Computed values

At the RPBE//r2SCAN+rVV10 level, the reaction SiH4(g) → SiH3* + H* (dissociative adsorption; SiH3 goes to the Si atom and H to the C atom) at an atom of a step's edge and the lower terrace's nearest (bare Si and bare C) on otherwise H-covered 4H-SiC(000-1) with bilayer steps (2.62 nm² cell) (remark: not checked against measurements) shows a reactant adsorption energy (negative if bound) of 0.11 eV and a reaction energy relative to the separated reactants of -2.75 eV.
According to HSE06-D3(BJ)//r2SCAN+rVV10, the etch step CF4(g) → CF3 (on 1 Si) + F (on 1 Si) (CF4 breaking its C-F bond) on clean Si(100) p(2×2) with asymmetric dimers (cell area 1.18 nm²) (remark: not checked against measurements) has a reactant adsorption energy before reaction (negative means binding) of -0.16 eV and a reaction energy from the separated reactants to the product of -2.78 eV.